Simulation summary

Formula & Symmetry & System & Method & V/N [A^3/atom] \\
\hline
Bi$_3$InS$_3$Se$_3$ & No. 160 & -1% biaxial strain parallel to (001) & PBE+D3(BJ) & 25.8 \\